Compound & Space group & System & Method & Result \\
\hline
Al$_2$PtRh & I4/mmm & - & r2SCAN & density of electronic states g(E) within roughly 0.2 eV on either side of the Fermi level 0.244 states/eV per atom; mean magnitude of the group velocity on the Fermi surface 9.275 10⁵ m/s; unscreened plasma energy averaged over polarisation directions 6.931 eV; ħω_p,ab 5.391 eV; Drude ħω_p (c-axis component) 9.273 eV; ρ × λ (directional average) 11.25 10⁻¹⁶ Ω m² \\
BaFNiP & P4/nmm & (001) biaxial strain, ε = +0.8% & PBEsol & density of electronic states g(E) within roughly 0.2 eV on either side of the Fermi level 0.410 states/eV per atom; strain energy E$_s$ 0.984 meV atom⁻¹; half-trace of the in-plane stress tensor (compression negative) 0.873 GPa \\
Hf$_5$Ni & P4/mmm & - & optB88-vdW & density of electronic states g(E) within roughly 0.2 eV on either side of the Fermi level 1.029 states/eV per atom \\
AlCuY$_2$ & P4/mmm & - & r2SCAN & density of electronic states g(E) within roughly 0.2 eV on either side of the Fermi level 0.648 states/eV per atom; mean magnitude of the group velocity on the Fermi surface 3.713 10⁵ m/s; unscreened plasma energy averaged over polarisation directions 3.826 eV; ħω_p,ab 3.674 eV; Drude ħω_p (c-axis component) 4.114 eV; ρ × λ (directional average) 15.98 10⁻¹⁶ Ω m² \\
KBiNb2O6 & P4mm & - & LDA & density of electronic states g(E) within roughly 0.2 eV on either side of the Fermi level 0.365 states/eV per atom \\
Zr3S3Se2Te & P3m1 & -2.4% biaxial strain in the (0001) plane, other dimensions held & BEEF-vdW & density of electronic states g(E) within roughly 0.2 eV on either side of the Fermi level 0.235 states/eV per atom; strain energy E$_s$ 11.40 meV atom⁻¹; half-trace of the in-plane stress tensor (compression negative) -3.044 GPa \\
Pd$_7$Tl & I4/mmm & - & r2SCAN+SOC & density of electronic states g(E) within roughly 0.2 eV on either side of the Fermi level 1.251 states/eV per atom \\
Ag3PSe4 & P-43m & - & PBEsol & density of electronic states g(E) within roughly 0.2 eV on either side of the Fermi level 0.189 states/eV per atom; Voigt–Reuss–Hill shear modulus 11.12 GPa; Young's modulus (Voigt–Reuss–Hill average) 31.35 GPa; elastic stiffness coefficient c$_{11}$ 66.24 GPa; elastic stiffness coefficient c$_{12}$ 53.11 GPa; elastic stiffness coefficient c$_{44}$ 15.84 GPa \\